Computed values

Compound, Space group, Theory, net magnetic moment μ [μB/atom]
tetragonal Sr2CoN2, I4/mmm, r2SCAN+rVV10, 0.00